Calculated properties

Task: estimate the r2SCAN result for Si-segregated Mo(110)/Ti(0001) coincidence interface (most stable site, 1 solute atom per 1.05 nm² of interface area, commensurate at 15:14 surface cells, rotation 0.4°, ε(Ti) = 1.4% and -0.6%) (remark: an idealized interface, with no sites tried inside the Ti; the partner has distorted).
Answer: shortest Si-Ti distance from the solute 2.54 Å, shortest Si-Mo distance from the solute 2.59 Å and Voronoi volume of the Si solute 14.9 Å³